Computed values

PET-MAD-S 1.6 (machine-learned potential) predicts that a neutral Nb-on-Mo antisite (site 4 of 4) in NbMo15 (#221) (Nb-rich limit, 32-atom supercell) has a formation energy E_f of -0.20 eV. rMS-RPBEl predicts that HfZrVS6 (R3) (remark: doubtful: it includes the strain energy of another functional's geometry) has a formation energy per atom of -1.19 eV per atom. optB88-vdW gives Pt on the Ag site (site 1 of 2) in AuAg2Sn (#119) (1 in every 16 substituted) a density of states within about 0.4 eV of the Fermi energy of 0.232 states/eV per atom. PET-OMat-S (machine-learned potential) predicts that the (100) facet of La3Pt3Ni (#44) (10.1 Å slab) has an E_surf of 0.96 J m⁻².